Calculated properties

intermetallic Y2ScZn6Al6 (Fmmm), ε_[001] = +2.4%, uniaxial by DFT-PBEsol -> volume per atom 18 Å³/atom
ruthenium iodide RuI3 (P63/mcm) by r2SCAN+rVV10 -> volume per atom 33 Å³/atom
calcium bromide CaBr2 (R-3m) by rev-vdW-DF2 -> calculated direct band gap 4.502 eV
Al6NP4As (P3m1) by DFT (LDA) (remark: doubtful: it includes the strain energy of another functional's geometry) -> E_form -0.6 eV atom⁻¹